Computed values

SrCaTi2O6 [I-42m], (100) surface, 8.1 Å film by LDA+U (remark: doubtful: it includes the strain energy of another functional's geometry) → surface energy 1.45 J/m^2
AgCu9 [C2/m, no. 12], (100) surface, thickness t = 4.0 Å by r2SCAN → surface energy 1.83 J/m^2
SmCu2Sn2 [P4/nmm, no. 129], (100) surface, thickness t = 6.6 Å by PET-OMat-S (machine-learned potential) → surface energy 0.90 J/m^2
Al5P4Sb [I-4, no. 82], (100) surface, thickness t = 8.8 Å by r2SCAN+rVV10 (remark: doubtful: it includes the strain energy of another functional's geometry) → surface energy 1.77 J/m^2
K2CuNbSe4 [Fddd, no. 70], (100) surface, thickness t = 5.7 Å by PBEsol → surface energy 0.91 J/m^2
Sr4BiTe2Br [I4/mmm, no. 139], (100) surface, thickness t = 9.9 Å by r2SCAN → surface energy 0.35 J/m^2
TiRuRhAl [F-43m, no. 216], (110) surface, thickness t = 10.6 Å by r2SCAN → surface energy 2.67 J/m^2
LaCuRhGe2 [I-4m2, no. 119], (100) surface, thickness t = 6.3 Å by PET-OMAD-S (machine-learned potential) → surface energy 1.18 J/m^2
MgZr2Ti [P4/mmm, no. 123], (110) surface, thickness t = 8.5 Å by PBEsol → surface energy 1.61 J/m^2
MgZn3O4 [I4/mmm], (100) surface, 4.3 Å film by r2SCAN+D4 → surface energy 1.06 J/m^2
Sn2Te5 [C2/m, no. 12], (010) surface, thickness t = 10.7 Å by BEEF-vdW (remark: doubtful: it includes the strain energy of another functional's geometry) → surface energy 0.31 J/m^2
InGaAsSb [P2221], (110) surface, 13.0 Å film by PBEsol+D3(BJ) (remark: doubtful: it includes the strain energy of another functional's geometry) → surface energy 0.76 J/m^2
Zn2InAl2 [I4/mmm, no. 139], (100) surface, thickness t = 7.9 Å by LDA (remark: doubtful: it includes the strain energy of another functional's geometry) → surface energy 0.99 J/m^2
VNi [P4/mmm, no. 123], (110) surface, thickness t = 10.6 Å by LDA (remark: doubtful: it includes the strain energy of another functional's geometry) → surface energy 3.19 J/m^2
CoPt3Ni2 [Cmmm, no. 65], (010) surface, thickness t = 5.7 Å by PBEsol → surface energy 2.57 J/m^2
Mg4Pd2GaAl [P-6m2], (11-20) surface, 6.6 Å film by r2SCAN → surface energy 1.13 J/m^2